Computed values

yttrium cadmium indium oxide (YCdInO4) (R3m) by r2SCAN => effective mass of electrons 0.24 m₀